Computed values

Ge(100)-(2×1):Cl (one Cl per dimer atom) with 3.1 O per nm² adsorbed, removal of one surface atom as GeO(g), 1.28 nm² cell by r²SCAN+rVV10 (remark: not checked against measurements; a rebuilt layer, which a real surface needn't reach; an upper bound) -> energy cost of removal at the easiest site found, with any ligands abstracted from the surface 3.42 eV
N/Si(100), coverage 1.7 N nm⁻², adsorbed on the clean p(2×2) buckled-dimer reconstruction, removal of one surface atom as Si(g), 1.18 nm² cell by rev-vdW-DF2//r²SCAN+rVV10 (remark: not checked against measurements; a rebuilt layer, which a real surface needn't reach; an upper bound) -> energy cost of removal at the easiest site found, with any ligands abstracted from the surface 5.15 eV